## CdZn<sub>4</sub>O<sub>5</sub> [#36], (310) facet
r2SCAN+rVV10 results
semilocal IP: 6.00 eV
electron affinity (semilocal DFT): 5.15 eV

## Sm<sub>3</sub>TmO<sub>6</sub> [#206], (110) facet
r²SCAN results
remark: from the mean of two faces 0.6 eV apart; 4f levels left out
semilocal IP: 5.03 eV
electron affinity (semilocal DFT): 0.96 eV

## CuCdGaS<sub>3</sub> [#20], (130) facet
r2SCAN+rVV10 results
semilocal IP: 5.32 eV
electron affinity (semilocal DFT): 4.22 eV

## LiGeSbSe3 [P3m1], (11-20) surface, atoms: as cut
r2SCAN+rVV10 results
semilocal IP: 4.85 eV
electron affinity (semilocal DFT): 4.07 eV

## Ba<sub>3</sub>MoO<sub>6</sub> [#148], (21-34) facet, against: CdTe
r2SCAN+rVV10 results
semilocal IP: 4.38 eV
electron affinity (semilocal DFT): 1.61 eV

## Ag<sub>2</sub>CdSiS<sub>4</sub> [#7], (010) facet
r2SCAN+rVV10 results
semilocal IP: 6.18 eV
electron affinity (semilocal DFT): 4.32 eV

## BeAl<sub>2</sub>SiN<sub>4</sub> [#7], (010) facet
r2SCAN+rVV10 results
semilocal IP: 6.25 eV
electron affinity (semilocal DFT): 0.55 eV

## cubic perovskite barium zirconate, (100) facet
r2SCAN+rVV10 results
remark: from the mean of two faces 1.6 eV apart
semilocal IP: 4.86 eV
electron affinity (semilocal DFT): 1.12 eV

## AgMgGaTe3 [C2221], (310) surface
r2SCAN+rVV10 results
semilocal IP: 5.42 eV
electron affinity (semilocal DFT): 4.09 eV

## matlockite-type lead fluorobromide, (110) facet
r2SCAN+rVV10 results
remark: about 0.7 eV less on a face of like energy
semilocal IP: 6.62 eV
electron affinity (semilocal DFT): 3.65 eV

## Sr<sub>3</sub>Ga<sub>2</sub>O<sub>6</sub> [#4], (001) facet
r2SCAN+rVV10 results
semilocal IP: 5.33 eV
electron affinity (semilocal DFT): 2.14 eV

## MgTeO<sub>4</sub> [#14], (011) facet
r2SCAN+rVV10 results
semilocal IP: 8.27 eV
electron affinity (semilocal DFT): 5.82 eV

## pyrite-type ruthenium diselenide, (100) facet
r2SCAN+rVV10 results
semilocal IP: 5.41 eV
electron affinity (semilocal DFT): 4.94 eV

## layered lithium chromium oxide, (10-14) facet
r2SCAN+rVV10 results
semilocal IP: 4.41 eV
electron affinity (semilocal DFT): 1.45 eV

## SrCa3O4 [R-3m], (01-18) surface
r2SCAN+rVV10 results
semilocal IP: 4.24 eV
electron affinity (semilocal DFT): 0.31 eV

## CsGdHgTe<sub>3</sub> [#63], (100) facet, against: InP
r2SCAN+rVV10 results
remark: a learned potential puts a cut that couldn't be used 0.06 J/m² lower
semilocal IP: 3.76 eV
electron affinity (semilocal DFT): 2.42 eV

## CdBe<sub>4</sub>Te<sub>5</sub> [#82], (312) facet, against: water
r2SCAN+rVV10 results
semilocal IP: 5.41 eV
electron affinity (semilocal DFT): 3.04 eV

## Cu<sub>2</sub>ZnSiSe<sub>2</sub>S<sub>2</sub> [#5], (22-1) facet
r2SCAN+rVV10 results
remark: from the mean of two faces 0.9 eV apart
semilocal IP: 6.07 eV
electron affinity (semilocal DFT): 4.45 eV

## CuAlTe2 [I-42d], (110) surface, atoms: as cut
r2SCAN+rVV10 results
semilocal IP: 4.82 eV
electron affinity (semilocal DFT): 3.15 eV

## Sr<sub>2</sub>Zn<sub>2</sub>As<sub>3</sub> [#12], (010) facet, against: InP
r2SCAN+rVV10 results
semilocal IP: 3.43 eV
electron affinity (semilocal DFT): 3.08 eV

## Sr<sub>3</sub>(BO<sub>3</sub>)As [#194], (11-24) facet
r2SCAN+rVV10 results
semilocal IP: 3.46 eV
electron affinity (semilocal DFT): 1.01 eV

## ZnInAsTe [#160], (11-20) facet, atoms: as cut
r2SCAN+rVV10 results
semilocal IP: 4.95 eV
electron affinity (semilocal DFT): 4.18 eV

## silicon monoselenide (SiSe) [#62], (210) facet
r2SCAN+rVV10 results
remark: about 0.4 eV less on a face of like energy
semilocal IP: 4.96 eV
electron affinity (semilocal DFT): 4.82 eV